First-principles data

potassium nickel arsenide K<sub>2</sub>Ni<sub>12</sub>As<sub>7</sub> (space group P-6), DFT-r2SCAN optimised crystal structure; LAK; product of bulk resistivity and electron mean free path for current along a, with constant mean free path: 42.0 ×10⁻¹⁶ Ω m²; (ρ₀λ)_c, constant mean free path: 10.3 ×10⁻¹⁶ Ω m²; ρ·λ (constant-MFP model, with ρ taken as 3/Tr σ): 20.8 ×10⁻¹⁶ Ω m²
hydroxylated α-Al<sub>2</sub>O<sub>3</sub>(0001) with 15.3 bridging OH/nm², reaction OH* + EtSH → SEt* + H2O (surface group's replacement), A = 1.37 nm² per surface cell; HSE06-D3(BJ)//r2SCAN+rVV10 (remark: not checked against measurements; a lower path may exist; the product isn't quite the equation's); barrier height referenced to the adsorbed state: 2.66 eV; transition-state energy relative to the separated reactants: 2.06 eV; reverse barrier height with respect to the products in their adsorbed state: 0.54 eV; overall barrier height, largest energy difference between any state and a later, higher one, counting desorption: 2.97 eV
Ru(0001) (clean surface), reaction RuCp2 → C10H9Ru* + H* (by C-H scission; RuCp2 = bis(cyclopentadienyl)ruthenium) at a full inhibitor layer of butylphosphonic acid (bound by BuPO3H2 → PC4H10O3* + ½ H2; 5.7 per nm²), 1.57 nm² supercell, gas pressure 10 Pa; transition-state theory on rev-vdW-DF2//r2SCAN+rVV10 (remark: not checked against measurements; a structure isn't fully relaxed; an inhibitor lifts off the surface, over an unknown barrier; from a constrained structure, not a true saddle; includes a rearrangement of the surface; the final products' energy is unknown; the inhibitors move aside, over an unknown barrier; the reference layer relaxed to a lower form; with estimated vibrations); lg(r<sub>net</sub> / s⁻¹) per site, competing pathways excluded, T = 150 °C: -52.4; lg(r<sub>net</sub> / s⁻¹) per site, competing pathways excluded, T = 250 °C: -42.5; lg(r<sub>net</sub> / s⁻¹) per site, competing pathways excluded, T = 350 °C: -35.7
H/Si(100)-(2×1) at one H per dimer atom, bis(cyclopentadienyl)ruthenium adsorbed, 1.18 nm² supercell, gas pressure 10 Pa; transition-state theory on ωB97M-V//r2SCAN+rVV10 (remark: not checked against measurements); log10 of the equilibrium fractional coverage of the molecular (non-dissociated) precursor state at 250 °C, ignoring its reactions: -6.7
MeOH adsorbed on a free monolayer of WS2, molecular adsorption, coverage 0.72 nm⁻²; rev-vdW-DF2//r2SCAN+rVV10 (remark: not checked against measurements); E<sub>ad</sub> (negative values indicate attraction to the surface): -0.22 eV
Ge-doped m-Hf<sub>0.5</sub>Zr<sub>0.5</sub>O<sub>2</sub> (P21/c), 6.25 cat% Ge, in-plane cell vectors of the polar phase's (111) plane scaled by +1% biaxial strain, own orientation of lowest energy, one special quasi-random Hf<sub>15</sub>Zr<sub>15</sub>Ge<sub>2</sub>O<sub>64</sub> cell; LDA (remark: not checked against measurements; the monoclinic phase is strongly distorted); shortest lattice parameter of the pseudocubic cell: 5.025 Å; length of the middle pseudocubic axis: 5.126 Å; longest pseudocubic lattice parameter: 5.349 Å
Y-doped wurtzite AlN with Y on 16.7% of cation sites, film orientation (0001), biaxial strain +3%, one Al<sub>40</sub>Y<sub>8</sub>N<sub>48</sub> SQS, switching path: uniform, via layered hexagonal; r2SCAN+rVV10 (remark: not checked against measurements); activation barrier for ferroelectric switching: 222.3 meV per formula unit; end-point energy difference of the switching path (final minus initial) at fixed dopant arrangement: 2.2 meV per formula unit
Ni-Al compound NiAl (space group Pm-3m), manganese diffusion by exchange with a vacancy, substitutional on the Ni site, paired with a Ni vacancy, chemical potentials limited by the elemental phases or spontaneous vacancy formation, competing compounds neglected; RPBE on r2SCAN geometries (remark: the same calculation in r2SCAN missed its lab check; an upper bound; diffusion in real samples may be far faster); Ni-rich activation energy for diffusion via equilibrium vacancies: 3.43 eV; Al-rich activation energy for diffusion via equilibrium vacancies: 2.39 eV